Task: estimate the MACE-MPA-0 (machine-learned potential) result for PbSiC2 (P-4m2).
Answer: volume per atom 14.5 Å³/atom

Task: estimate the PBE+D3(BJ) result for a sheet of MoSSe (P63mc) (2 layers).
Answer: calculated lowest direct band-gap energy E_dir 1.041 eV

Q: What does PBEsol give for Hg3PbS4 (Pm-3m)?
A: The volume per atom is 21.6 Å³/atom.

Q: What does WC give for the (110) surface plane of TaVC2 (P4/mmm) (8.6 Å film)?
A: The average DOS within approximately ±0.2 eV of the Fermi level is 0.512 states/eV per atom.

Task: estimate the r2SCAN result for CsNbWO6 (Imma).
Answer: volume per atom 15.6 Å³/atom

Q: What does MACE-MPA-0 (machine-learned potential) give for Na2TaNbO6 (R3)?
A: The elastic tensor component C44 is 47.30 GPa, the frequency of the highest optical mode at Γ in the computed cell is 905.9 cm⁻¹, the Poisson's ratio (Voigt–Reuss–Hill average) is 0.278, the polycrystalline longitudinal sound velocity is 5.802 km s⁻¹, the transverse acoustic velocity vT in polycrystalline form is 3.216 km s⁻¹ and the Debye temperature from elastic constants is 460.8 K.

Q: What does PBE give for TiTaSi4 (P21/m)?
A: The average DOS within approximately ±0.4 eV of the Fermi level is 0.426 states/eV per atom.

Q: What does RPBE give for the (001) surface plane of rock-salt TiN (10.6 Å film)?
A: The WF is 2.58 eV.
In the lab, TiN (Fm-3m) shows a work function of 4.7 eV.